formula, space group, case, method, remark, result
the gas-phase silylation Ni(tmeda)Cl2 + SiHCl3 → Ni(SiCl3)(tmeda)Cl + HCl, -, tmeda: tetramethylethylenediamine, PBE0-D3(BJ)//ωB97X-D3(BJ) (ωB97X-V for some structures), not checked against measurements, "activation enthalpy at 298 K (from separated reactants, triplet path) 103.7 kJ/mol"
amorphous HfO2 with 6.7 F per nm², -, "etch step *HfF5 + HF(g) → *HfF5-F + H (on 1 O) (HF splitting its H-F bond), at a site where one Hf atom starts bonded to F at 1.89, F at 2.06, F at 2.09, F at 2.15, F at 2.16, O at 1.96 Å, 1.19 nm² cell", ωB97M-V//r2SCAN+rVV10, "not checked against measurements; one patch of a glass that a learned potential made; one site of one small amorphous model; the surface is metastable, as it has a lower form", activation barrier (from the adsorbed state) 0.28 eV; transition-state energy (relative to the separated reactants) -0.23 eV; reverse barrier 0.34 eV
SiHI3* → SiHI2* + I* on Co/Si-terminated CoSi2(110), -, -, rev-vdW-DF2, not checked against measurements, reaction energy (each species adsorbed separately) -1.35 eV
wurtzite aluminum nitride, P63mc, "Li replacing Al neighboring Ti replacing Al, charge 0, spin 1/2, about Cs symmetry, nucleus: N with 3 Al at 1.89 Å and 1 Li at 2.34 Å, with the most spin", HSE06 hybrid DFT, -, principal ¹⁴N hyperfine value (smallest in size) -13.4 MHz; principal ¹⁴N hyperfine value (middle in size) -13.4 MHz; principal ¹⁴N hyperfine value (largest in size) 91.3 MHz; core-polarization part of the isotropic ¹⁴N hyperfine coupling -34.4 MHz
"Si(100)-(2×1) with every dimer capped by one OH and one H, the OH groups aligned on one side of the row", -, "In atom (bonded to 3 Cl, and to O of the surface) of intact adsorbed InCl3, adsorbed at an areal density of 0.85/nm²", r2SCAN+rVV10, "the surface is metastable, as it has a lower form", shortest bond length In-Cl 2.32 Å; longest bond length In-Cl 2.36 Å; bond length In-O (to the surface) 2.17 Å; height above the adsorbate-free surface's top heavy atom 1.7 Å
gas-phase DEA channel PCl2(NiPr2) + e⁻ → PCl2⁻ + NiPr2, -, -, r2SCAN-D4//ωB97X-D3(BJ), not checked against measurements, thermochemical threshold energy at 0 K 1.34 eV
SiHI2–H bond-breaking step SiH2I2* → SiHI2* + H* on Si-terminated NiSi2(111) with 5.2 CH2CHCH2 nm⁻² preadsorbed, -, surface cell area 1.15 nm², rev-vdW-DF2, "this method missed its lab check on clean surfaces' barriers; the surface itself rearranges; the layer rearranges into a higher form than its reference, and a lower one may exist; the layer has a lower arrangement that the search missed; the search may have missed a lower arrangement of the layer; the barrier may be too low, as DFT didn't follow the whole path", reverse activation barrier from the separately adsorbed products 1.07 eV
"near-interface dangling-bond defect on a C atom bonded to three Si atoms, in SiO2 on the polar (0001)/(000-1) surfaces of 4H-SiC", -, "0.8 Å into the 4H-SiC from interface 2, the C face, (000-1), of 4H-SiC against SiO2, total charge 0, reaction: C-H + HCl → C-Cl + H2", r2SCAN meta-GGA, one path at one site in one model; an end point may not be fully relaxed; the products have a lower arrangement; not checked against measurements, reverse barrier 1.38 eV
amorphous Al2O3 on amorphous InGaZnO4, -, Al atom (bonded to 4 O at 1.78 to 1.86 Å and 1 Cl at 2.49 Å; bonded to the added Cl; at the interface) at an O vacancy with added 2 Cl (charge +2; 1.2 Å into the amorphous InGaZnO4 from the interface) in a stack, HSE06 ΔSCF, atoms' shifts narrowly missed their lab check; one small model of the interface; includes a wider rearrangement of the stack; the frozen core made Al's shifts 12% off in test molecules, core-level Al 2p binding-energy shift (relative to the mean line inside the amorphous Al2O3 without the defect) 0.86 eV
the reaction Ru(cymene)(tmm)* → Ru(cyclo[C(C(CH3)2)CHCHC(CH3)CHCH])(tmm)* + H* on Ru(0001) precovered with 3.8 NH per nm², -, "1.59 nm² cell, cymene: p-cymene, tmm: trimethylenemethane", r2SCAN+rVV10//rev-vdW-DF2, the same calculation in rev-vdW-DF2 missed its lab check on clean surfaces' barriers; any barrier to entering the layer is left out, energy of the transition state relative to the gas-phase reactant -1.03 eV
elementary step N2O* → NO* + N* on CH2CHCH2-covered Rh(111) with 3.0 preadsorbed CH2CHCH2 per nm², -, surface cell area 1.01 nm², optB88-vdW//rev-vdW-DF2, the same calculation in rev-vdW-DF2 missed its lab check on clean surfaces' barriers, "activation barrier from the adsorbed reactant 0.29 eV; reverse activation barrier from the separately adsorbed products 1.97 eV; energy of the transition state relative to the gas-phase reactant -0.51 eV; energy of the transition state less that on the clean surface, both relative to the gas -0.13 eV"
hydroxylated m-ZrO2(-111) at a bridging OH coverage of 4.5 nm⁻², -, "surface O atom (bonded to 3 Zr, and to Ti of the adsorbate; 1.0 Å below the adsorbate-free surface's top heavy atom) beside the adsorbed product of the step O-H* + Ti(NMe2)4 → O-Ti(NMe2)3* + HNMe2, adsorbed at an areal density of 0.75/nm²", r2SCAN+rVV10, the product may have lower forms, shortest bond length O-Zr 2.20 Å; longest bond length O-Zr 2.32 Å; bond length O-Ti (to the adsorbate) 2.09 Å
gaseous Sc(allyl)3, -, name: tris(allyl)scandium, binary-encounter-Bethe (BEB) theory on Hartree-Fock orbitals with an ωB97M-V threshold, not checked against measurements, peak total electron-impact ionization cross section 26.0 Å²; electron energy at the peak of the ionization cross section 72 eV
clean Ag(111) surface after uptake of 1.2 F atoms/nm², -, "reaction F(g) → F(surface), 0.86 nm² surface cell", rev-vdW-DF2//r2SCAN+rVV10, r2SCAN+rVV10 missed its lab check, mean reaction energy (from zero up to this coverage) -3.73 eV
"CHC adsorbed on the η2-phase CuAl (001) surface, Al/Cu-terminated, in the b < c < a cell setting", -, surface cell area 1.23 nm², RPBE//rev-vdW-DF2, not checked against measurements; the surface itself rearranges, "mean formation energy per adsorbate (4.1 per nm², against CH4(g) and H2(g)) 4.22 eV; mean formation energy per adsorbate (5.7 per nm², against CH4(g) and H2(g)) 4.27 eV; mean formation energy per adsorbate (8.1 per nm², against CH4(g) and H2(g)) 4.39 eV; mean formation energy per adsorbate (9.7 per nm², against CH4(g) and H2(g)) 4.49 eV; mean formation energy per adsorbate (10.6 per nm², against CH4(g) and H2(g)) 4.55 eV"
amorphous indium gallium zinc oxide with an atomic ratio of In:Ga:Zn = 1:1:2, -, "In atom (bonded to 5 O; 3.67 Å from the defect) at interstitial H (charge +1; as a hydroxyl; nearest metals Ga at 2.5 Å, In at 2.7 Å, Zn at 2.7 Å, Zn at 2.7 Å and Zn at 2.9 Å)", r2SCAN meta-GGA, "such values missed their lab check, which had only other elements; a learned potential made the glass", quadrupole coupling C_Q of ¹¹⁵In -134 MHz; field-gradient asymmetry η 0.84
layered hexagonal polymorph of Al0.75Sc0.25N (kept unbuckled) containing 2.08% calcium in its cation sublattice and 2.08% oxygen in its anion sublattice, -, "cell and ions relaxed to zero stress, single Al35Sc12CaN47O SQS cell", r2SCAN+rVV10, not checked against measurements, lattice constant a 3.406 Å; lattice constant c 4.268 Å
(0001)-oriented α-Al2O3 with a hydroxylated surface (15.3 bridging OH sites/nm²), -, "band of the O-H stretch of hydrogen-bonded OH bonded to two Al (one mode per cell) at the reacting site after the step O-H* + HfCl4 → O-HfCl3* + HCl, cell area 1.4 nm²", r2SCAN+rVV10, such values missed their lab check in r2SCAN+rVV10; the product may have lower forms, harmonic wavenumber 3708 cm-1; harmonic wavenumber with D in place of H 2701 cm-1
H diffusion along the Σ17 (530)[001] symmetric tilt grain boundary in bcc Mo, -, -, r2SCAN meta-GGA, this method missed its lab check, migration barrier of the interstitial H (along [001]) 0.30 eV; migration barrier of the interstitial H (along [3-50]) 0.72 eV
h-boron nitride, P63/mmc, "O replacing N neighboring the H interstitial, at the measured lattice, charge +1, spin 1/2, about Cs symmetry, nucleus: H with 1 B at 1.35 Å, part of the defect and with the most spin", r2SCAN on HSE06 geometries, -, isotropic ¹H hyperfine coupling a 734 MHz; axial ¹H hyperfine coupling b (A∥ = a + 2b) 12.9 MHz; net spin on the atom (in its Voronoi cell) 0.326 electrons
zirconium, P63/mmc, Li_i diffusion, PBEsol on r2SCAN geometries, not checked against measurements, solution energy at the highest saddle (against bulk Li) 2.49 eV
rhombohedral LaAlO3, R-3c, "Sb on Al's site, net spin 1 μB at charge +1 and 0 μB at charge 0", r2SCAN + one-dimensional multiphonon theory with HSE06 coupling, "one charge is never the lowest (negative U); such values missed their lab check badly, and real capture can be far faster", direct multiphonon capture cross-section at 300 K (hole capture at charge 0) 1.6e-22 cm²
the gas-phase protolysis WF6 + PH3 → W(PH2)F5 + HF, -, -, PW6B95-D3(BJ)//ωB97X-D3(BJ), the same calculation in ωB97M-V missed its lab check on transition metals' reaction enthalpies, reaction enthalpy at 298 K 132.4 kJ/mol
RuTi, Pm-3m, "vacancy-assisted La migration, starting from an La_Ru–V_Ru pair, whose minimum-energy arrangement puts La on the Ti sublattice", PBEsol on r2SCAN geometries, not checked against measurements; a structure wasn't relaxed in its final electronic state; an upper bound; activation energies built on it missed their lab check, migration barrier (in all three dimensions) 4.57 eV; top of the highest hop in which the guest moves (above the lowest guest-vacancy pair) 2.54 eV
N on Si's site with added H near the interface of nitrided SiO2 on Si(001), -, "d_int = 2.6 Å (in Si, from interface #1)", HISS, one site in one model; includes a wider rearrangement of the stack; its rebonding leaves an atom further out short of a bond; the passivant doesn't stay bonded at the defect; not checked against measurements, binding energy (positive if bound) relative to a free H atom (charge +1 before and after) 4.31 eV; binding energy (positive if bound) relative to a free H atom (Fermi level at the VBM of Si) 4.32 eV
the gas-phase reaction MoCl5 + Si(OH)(NH2)3 → Mo(OSi(NH2)3)Cl4 + HCl, -, second reactant: a molecular model of a silanol on nitride; surface modeled: silicon nitride, transition-state theory with Eckart tunneling on r2SCAN-D4//ωB97X-D3(BJ), "not checked against measurements; another of the model's groups binds in the highest saddle, which may lie too low; overstated, as the saddle lies below the reactants", "log10 of the rate constant in cm³ molecule⁻¹ s⁻¹ (100 °C, high-pressure limit) -11.9"
"β-phase Ga2O3(010) surface after hydroxylation, with areal densities of 5.8 nm⁻² for terminal OH and 5.8 nm⁻² for bridging OH", -, "reaction O-H* + WF6 → O-WF5* + HF (first ligand exchange), 1.37 nm² surface cell", RPBE//r2SCAN+rVV10, r2SCAN+rVV10 missed its lab check on barriers; a higher saddle may lie on the way; a lower path may exist; a more strongly bound state lies off this path, activation barrier (from the adsorbed state) 0.60 eV
Si₂Ge≡Si• centre near the interface of SiO2 on Si0.75Ge0.25(110) pseudomorphically strained to Si, -, "0.8 Å into the Si0.75Ge0.25 from interface 2, total charge 0, reaction: Si• + HF → Si-F + H", r2SCAN+rVV10 + transition-state theory with a kT/h prefactor, "one path at one site in one model; the released atom ends up bonded, not free; not checked against measurements", log10 of the zero-point-corrected forward rate per second (at 125 °C) -1.1; log10 of the zero-point-corrected forward rate per second (at 400 °C) 4.8; log10 of the zero-point-corrected reverse rate per second (at 125 °C) -2.3; log10 of the zero-point-corrected reverse rate per second (at 400 °C) 4.1
a-Ti48Al12C40, -, from a melt-quench simulation, DFT (PBEsol), some light atoms bonded to each other; a learned potential made the glass, typical distance from Al to the nearest Al 2.68 Å; typical distance from Al to the nearest C 2.05 Å; typical distance from Al to the nearest Ti 2.65 Å; typical distance from C to the nearest C 2.80 Å; typical distance from C to the nearest Ti 2.05 Å; typical distance from Ti to the nearest Ti 2.76 Å
β-Si3N4(0001) covered with NH2 (6.0 nm⁻²) and NH (6.0 nm⁻²), -, "band of the rock of CH3 bonded to C (the 2nd highest in wavenumber of 4 such; 4 modes per cell) at the reacting site after the step N-H* + Mo(NtBu)2(NMe2)2 → N-Mo(NtBu)2(NMe2)* + HNMe2, cell area 1.5 nm²", rev-vdW-DF2, such values missed their lab check in r2SCAN+rVV10; the product may have lower forms, harmonic wavenumber (intensity-weighted mean) 1009 cm-1
gaseous GaF3(py), -, name: trifluoro(pyridine)gallium, binary-encounter-Bethe (BEB) theory on G0W0 levels//ωB97X-D3(BJ), this method missed its lab check, peak total electron-impact ionization cross section 18.1 Å²
Ta4N3, I4/mmm, "interstitial C, most stable site, C next to 6 Ta", r2SCAN meta-GGA, -, vibrational energy ħω of C in the fixed host (lowest of three modes) 71 meV; vibrational energy ħω of C in the fixed host (middle of three modes) 71 meV; vibrational energy ħω of C in the fixed host (highest of three modes) 91 meV